Computed values

Within harmonic transition-state theory on optB88-vdW//rev-vdW-DF2, *RuF5 + *B → *RuF4 + *BF on Ru(0001) (remark: the same calculation in rev-vdW-DF2 missed its lab check on barriers; further bonds break past the saddle) is found to have a log10 of the forward reaction rate per site in s⁻¹ at unit coverages and 200 °C of 5.6, a log10 of the forward reaction rate per site in s⁻¹ at unit coverages and 300 °C of 6.8, a log10 of the forward reaction rate per site in s⁻¹ at unit coverages and 400 °C of 7.7 and a log₁₀(k_−1/s⁻¹), reverse step, per site with θ = 1 for each reacting adsorbate, T = 300 °C of -9.5.

the reaction MoCp2Cl* → MoCpCl* + (Cp)* on Mo(110) was studied in harmonic transition-state theory on optB88-vdW//rev-vdW-DF2 (remark: the same calculation in rev-vdW-DF2 missed its lab check on barriers; further bonds break past the saddle), where its log10 of the forward rate coefficient in s⁻¹ at 200 °C equals 8.8, its log10 of the forward rate coefficient in s⁻¹ at 300 °C equals 9.6, its log10 of the forward rate coefficient in s⁻¹ at 400 °C equals 10.2 and its log₁₀(k_−1/s⁻¹), reverse step, per site with θ = 1 for each reacting adsorbate, T = 300 °C equals 5.1.